{"compound": "Ni3Pt4In", "space_group": "Pmmm", "method": "OFR2", "calculated E_gap [eV]": 0.00}
{"compound": "CoTeBr", "space_group": "C2/m", "system": "sheet, 5 layers", "method": "r²SCAN+rVV10", "calculated E_gap [eV]": 0.85}
{"compound": "Sc4Rh2Ga", "space_group": "R-3m", "system": "(0001) surface, 7.3 Å film", "method": "DFT-LDA", "calculated E_gap [eV]": 0.00}
{"compound": "HfSnS4", "space_group": "C2/c", "system": "atomically thin sheet, layer count 1", "method": "HSE06+D3", "calculated E_gap [eV]": 1.97}
{"compound": "Hf2TaAu", "space_group": "P4/mmm", "system": "(110) surface plane, t_film = 4.7 Å", "method": "SG4", "calculated E_gap [eV]": 0.00}
{"compound": "Cs2TaBr6", "space_group": "P-3m1", "system": "(0001) surface, 6.3 Å film", "method": "HSE06 hybrid DFT", "calculated E_gap [eV]": 0.00}
{"compound": "InSiTe3", "space_group": "C2/m", "system": "atomically thin sheet, layer count 1", "method": "DFT-LDA", "calculated E_gap [eV]": 0.84}
{"compound": "SrHfPt", "space_group": "P4/nmm", "system": "(100) surface plane, t_film = 11.7 Å", "method": "HSE06 hybrid DFT", "calculated E_gap [eV]": 0.00}
{"compound": "ordered Hf1.5Zr0.5Pd", "space_group": "P4mm", "system": "(110) surface plane, t_film = 9.3 Å", "method": "HSE06 hybrid DFT", "calculated E_gap [eV]": 0.00}
{"compound": "La2YRhPd2Sn3", "space_group": "Amm2", "system": "(010) surface plane, t_film = 6.5 Å", "method": "HISS", "calculated E_gap [eV]": 0.00}
{"compound": "ordered LiHf0.5Zr1.5N3", "space_group": "Cm", "method": "evGW0@r²SCAN", "calculated E_gap [eV]": 2.66}
{"compound": "NaHCl2", "space_group": "C2/m", "method": "DFT-LDA", "calculated E_gap [eV]": 5.07}
{"compound": "Sr2LuNbO6", "space_group": "P21/c", "system": "(010) surface, 11.6 Å film", "method": "HISS", "calculated E_gap [eV]": 5.25}
{"compound": "Ga5As2Sb3", "space_group": "I-4m2", "method": "HSEsol", "calculated E_gap [eV]": 0.64}
{"compound": "TiMoAl2", "space_group": "Imm2", "system": "(010) surface plane, t_film = 12.6 Å", "method": "r2SCAN meta-GGA", "calculated E_gap [eV]": 0.00}
{"compound": "Ag2HfP2", "space_group": "C2/m", "method": "DFT (PBEsol)", "calculated E_gap [eV]": 0.00}